First-principles data

## MgSnO3 (R3c)
r2SCAN with the gap of HSE06, with independent particles results
extinction coefficient κ of the film at a wavelength of 532 nm: 0.00
real part of the film's complex refractive index at 532 nm: 1.91

## CaTeO₃ (P2₁, monoclinic)
r2SCAN with the gap of HSE06, with independent particles results
extinction coefficient κ of the film at a wavelength of 532 nm: 0.00
real part of the film's complex refractive index at 532 nm: 1.86